DFT results

DFT-HSE06 gives Au₃Hf₂ (space group P4/nmm, tetragonal) an enthalpy of formation of -0.59 eV/atom.
DFT-r2SCAN predicts that IrNbSi₂ (space group Pmc2₁, orthorhombic) has an enthalpy of formation of -0.43 eV/atom.
SCAN+rVV10 predicts that AgCoP (space group F4̄3m, cubic) has an enthalpy of formation of 0.13 eV/atom.
DFT-HSE06 gives Cu₂LiSSe₃V (space group Cm, monoclinic) an enthalpy of formation of -0.81 eV/atom.
AM05 gives BaF₆Pt (space group R3̄m, rhombohedral) an enthalpy of formation of -2.36 eV/atom.
DFT-PBEsol gives CuPdScZn (space group F4̄3m, cubic) an enthalpy of formation of -0.50 eV/atom.
AM05 predicts that C₂TaTi₃ (space group R3̄m, rhombohedral) (remark: doubtful: it includes the strain energy of another functional's geometry) has an enthalpy of formation of -0.67 eV/atom.
optB88-vdW predicts that GeHgK₂Se₄ (space group I4̄2m, tetragonal) (remark: doubtful: it includes the strain energy of another functional's geometry) has an enthalpy of formation of -0.72 eV/atom.
OFR2 gives Ga₃NiSr (space group I4mm, tetragonal) an enthalpy of formation of -0.46 eV/atom.
WC gives As₃CdGeIn₂Sb (space group Cm, monoclinic) (remark: doubtful: it includes the strain energy of another functional's geometry) an enthalpy of formation of -0.08 eV/atom.
DFT-PBEsol gives BiCa₂CdSb (space group Cmc2₁, orthorhombic) an enthalpy of formation of -0.76 eV/atom.
DFT-PBEsol predicts that Ge₂Se₅Sn₂Te₃ (space group P1, triclinic) has an enthalpy of formation of -0.14 eV/atom.
RPA@PBEsol gives Co₃Ni (space group Pmmm, orthorhombic) (remark: doubtful: it includes the strain energy of another functional's geometry) an enthalpy of formation of -0.03 eV/atom.
DFT-r2SCAN gives BaRuCdH6 (space group Cm) an enthalpy of formation of -0.34 eV/atom.
DFT-PBEsol predicts that AlAs₃B₃Sb (space group Pm, monoclinic) has an enthalpy of formation of 0.10 eV/atom.
AM05 predicts that CuGaPt₂ (space group P4/mmm, tetragonal) has an enthalpy of formation of -0.50 eV/atom.
MACE-MPA-0+D3(BJ) (machine-learned potential) gives Ga₄O₁₂Sb₃Sc (space group P2, monoclinic) an enthalpy of formation of -2.03 eV/atom.
DFT-PBEsol predicts that MoPtRuTa (space group Pmmm, orthorhombic) has an enthalpy of formation of -0.37 eV/atom.
PET-OMat-S (machine-learned potential) predicts that Ag₂Au (space group Immm, orthorhombic) has an enthalpy of formation of -0.06 eV/atom.
r2SCAN+D3(BJ) predicts that HfVBr6 (space group P-31m) has an enthalpy of formation of -1.67 eV/atom.
PET-OMAD-S+D3(BJ) (machine-learned potential) gives CsLuTe₂ (space group R3̄m, rhombohedral) an enthalpy of formation of -1.18 eV/atom.
DFT-PBEsol predicts that SrCaPd2Si2 (space group P4mm) has an enthalpy of formation of -0.70 eV/atom.
mBEEF gives Na₂O₄Te (space group I4/mmm, tetragonal) an enthalpy of formation of -1.57 eV/atom. Experimentally, Na2O4Te (phase not stated) has a formation enthalpy of -1270.7 kJ/mol (298 K).
DFT-PBEsol gives Nb3Co2Al3 (space group P-62m) an enthalpy of formation of -0.28 eV/atom.
PET-OMAD-S+D3(BJ) (machine-learned potential) predicts that Ga₂SeTe (space group P6̄m2, hexagonal) has an enthalpy of formation of -0.36 eV/atom.
WC predicts that AlMnMo (space group P4/nmm, tetragonal) (remark: doubtful: it includes the strain energy of another functional's geometry) has an enthalpy of formation of -0.11 eV/atom.
DFT-HSE06 gives C₂InPdTi₄ (space group P6̄m2, hexagonal) an enthalpy of formation of -0.81 eV/atom.
DFT-HSE06 predicts that Ag₃Ni₃O₄ (space group R3̄m, rhombohedral) (remark: doubtful: the cell isn't fully relaxed) has an enthalpy of formation of -0.26 eV/atom.
r2SCAN+SOC predicts that Ti3WZn2 (space group P4/mmm) has an enthalpy of formation of -0.17 eV/atom.
r2SCAN+D3(BJ) gives AgO₄PSr (space group I4̄, tetragonal) an enthalpy of formation of -2.30 eV/atom.
BLYP predicts that Cl₂Cs₃F (space group P3̄m1, trigonal) has an enthalpy of formation of -2.26 eV/atom.
TM predicts that Al₂Mg₂Se₅ (space group P3̄m1, trigonal) (remark: doubtful: it includes the strain energy of another functional's geometry) has an enthalpy of formation of -1.03 eV/atom.